First-principles data

BEEF-vdW gives Zr2GaC (R3m) a N(E) within ~0.4 eV of EF of 0.447 states/eV per atom.
LDA predicts that a neutral cobalt vacancy (V_Co) in Ti5Co intermetallic (P63/mmc, #194) (simulation box of 36 atoms) (remark: doubtful: the average over energy may be far from the value at the Fermi level itself, and can even change the other way) has a N(E) within ~0.4 eV of EF of 1.281 states/eV per atom.